Sc₅Zr₄N₁₀ (010) [No. 12] was studied in PET-MAD, on structures that it relaxed and DFT didn't (remark: on (010), O next to Zr, H to N and Zr), where its barrier to splitting adsorbed H2O by a learned potential, which relaxed the structures equals 0.04 eV and its transition-state energy for splitting H2O by a learned potential, which relaxed the structures equals -0.97 eV.
ZrTa₂C₃ (101̄2) [No. 164] was studied in PET-MAD, on structures that it relaxed and DFT didn't (remark: on (10−12), O next to Zr, H to C and Zr), where its barrier to splitting adsorbed H2O by a learned potential, which relaxed the structures equals 0.35 eV and its transition-state energy for splitting H2O by a learned potential, which relaxed the structures equals -0.41 eV.